When the reaction O-H* + HfCp2Me2 → O-Hf(C5H5)Me2* + CpH (HfCp2Me2 = bis(cyclopentadienyl)dimethylhafnium) on beta-Si₃N₄ (0001) with 6.0 OH and 6.0 NH groups per nm² (1.50 nm² cell) is calculated with r²SCAN+rVV10 (remark: the slab has a lower form), the H–C separation at the saddle point for the bond that forms is 1.26 Å, the Hf–O separation at the saddle point for the bond that forms is 2.61 Å, the dTS(O–H) of the bond cleaved in the reaction is 1.47 Å and the lower bound for the imaginary normal-mode frequency of the first-order saddle point is 527 cm⁻¹.

When the reaction O-H* + RuCpEt(CO)2 → O-RuEt(CO)2* + CpH (RuCpEt(CO)2 = dicarbonyl(cyclopentadienyl)(ethyl)ruthenium) on amorphous SiO2 with 4.1 OH per nm² (1.45 nm² cell) is calculated with r²SCAN+rVV10 (remark: one patch of a glass that a learned potential made; the reference surface relaxed to a lower form; the slab has a lower form), the H–C separation at the saddle point for the bond that forms is 1.25 Å, the Ru–O separation at the saddle point for the bond that forms is 3.34 Å, the dTS(O–H) of the bond cleaved in the reaction is 1.61 Å and the lower bound for the imaginary normal-mode frequency of the first-order saddle point is 202 cm⁻¹.